Calculated properties

| formula | case | method | remark | ¹⁷O quadrupolar coupling constant C_Q [MHz] | electric-field-gradient (EFG) asymmetry η |
|---|---|---|---|---|---|
| amorphous InGaZnO4 generated with a cooling rate of 270 K/ps | O atom (neighbours Ga at 1.93 Å (which has 4 O), Ga at 2.00 Å (6 O), In at 2.23 Å (5 O), In at 2.55 Å (5 O); 2.48 Å from the defect) at an O vacancy (charge 0; the missing O was bonded to 1 In, 1 Ga and 2 Zn; nearest metals Zn at 1.8 Å, Ga at 1.9 Å, In at 2.0 Å, Zn at 2.5 Å and Zn at 3.7 Å) | r²SCAN | such values missed their lab check; a learned potential made the glass; the sign means little, as η is near 1 | 3.73 | 0.97 |